First-principles data

LDA predicts that antiperovskite Sc3SnC has a mean density of states in a window of roughly ±0.4 eV centred on EF of 0.456 states/eV per atom.
PBEsol gives the neutral Va_{P} defect in tungsten phosphide in P-6m2 (36-atom cell, P-rich) a defect formation enthalpy ΔHf of 2.87 eV.
PET-OMat-S (machine-learned potential) gives B2 PdAl in Pm-3m a formation energy per atom of -0.87 eV atom⁻¹. Experiment gives PdAl (phase not stated) a formation enthalpy of -180 kJ/mol, or -0.95 eV/atom.
WC gives the neutral Va_{Mg} defect (site 1 of 2) in Mg3 O4 Zn1 in Cmmm (32-atom cell) a total spin magnetic moment of the cell of 2 Bohr magnetons and a largest single-site spin moment (m_max) of 0.184 Bohr magnetons.
r2SCAN predicts that the C3 Hf1 Ta2 (10-10) surface in P-3m1 (8.3 Å film) has a mean density of states in a window of roughly ±0.2 eV centred on EF of 0.305 states/eV per atom.
SevenNet-l3i5 (machine-learned potential) gives the In_{Cd} defect (site 1 of 3) in Cd1 Te2 Zn1 in P3m1 (1 in 9) a ΔE_sub of 0.22 eV.
PBEsol gives Cd1 Cl1 N1 Zn1 in R3m (remark: without LO-TO splitting) a maximum zone-center phonon frequency (no LO-TO splitting) of 508 cm⁻¹.
PBEsol gives the Ge1 S1 Sn1 Te1 (11-20) surface in R3m (4.2 Å film) an E_vac − E_CBM of 3.86 eV.
vdW-DF-cx predicts that Al1 Br4 Tl1 in C2/m (remark: doubtful: it includes the strain energy of another functional's geometry) has a formation energy per atom of -1.26 eV atom⁻¹.
PBEsol gives Li substituting for La in fcc La in Fm-3m (1 in 27) (remark: doubtful) a ΔE_sub of 0.36 eV.
PBEsol gives niobium carbide in F-43m a mean density of states in a window of roughly ±0.2 eV centred on EF of 0.493 states/eV per atom and a ⟨vF⟩ of 5.397 10⁵ m/s.
PET-OMat-S (machine-learned potential) gives the 2H-silver (11-20) surface (5.9 Å film) a surface formation energy of 0.83 J/m^2. As measured, Ag (Fm-3m) has a mean surface energy of 1.14 J/m² (crystal-vapor).